DFT results

| formula | case | functional | remark | In 1s BE shift (initial state only) vs. mean In BE of the defect-free film [eV] | change in the atom's initial-state In 1s binding energy on introducing the defect [eV] |
|---|---|---|---|---|---|
| a-InGaZnO4 (cooling rate 270 K/ps) | In atom (bonded to 5 O; 3.02 Å from the defect) at an O vacancy (charge 0; the missing O was bonded to 2 In and 1 Ga; nearest metals Ga at 1.1 Å, In at 2.0 Å, In at 3.0 Å, Zn at 3.2 Å and In at 3.6 Å) | r²SCAN | not checked against measurements; a learned potential made the glass; includes a lasting rearrangement of the glass; with the core hole its sign may differ | 0.07 | -0.50 |